Simulation summary

When LiAgCu in #156 is calculated with SevenNet-l3i5 (machine-learned potential), the volume is 15 Å3/atom. We ran hybrid DFT (HSE06) on Ta4GeSi in #97 (using the Hf4GeSi cell parameters) and found that its theoretical energy gap is 0.0 eV. We ran SevenNet-l3i5 (machine-learned potential) on CsNa2CuO2 in #139 and found that its arithmetic mean of the Voigt and Reuss shear moduli is 8.68 GPa, its Hill-averaged Young's modulus is 23.91 GPa, its c11 is 51.90 GPa, its c12 is 23.93 GPa, its c13 is 23.17 GPa and its c33 is 48.72 GPa. When Pd4PtAg4 in #139 is calculated with MACE-MPA-0 (machine-learned potential), the formation energy from the elements is 0.0 eV per atom. When Zr4PtCu in #97 is calculated with EAM (force field), the arithmetic mean of the Voigt and Reuss shear moduli is 20.92 GPa, the Hill-averaged Young's modulus is 59.31 GPa, the c11 is 132.4 GPa, the c12 is 126.3 GPa, the c13 is 100.0 GPa and the c33 is 158.6 GPa. When RbMgH2F in #123 is calculated with DFT (PBEsol), the average high-frequency dielectric constant is 3.120, the directionally averaged long-wavelength refractive index is 1.766 and the refractive index difference n_e − n_o is -0.098. When Ba2Zn4AlGaIn2 in #38 is calculated with hybrid DFT (HSE06), the density of states within about 0.2 eV of the Fermi energy is 0.352 states/eV per atom. We ran DFT (PBEsol) on SrLiSb in #187 (using the SrLiBi cell parameters) and found that its lowest Γ-point phonon frequency excluding acoustic modes (imaginary reported as negative) is 75.25 cm-1.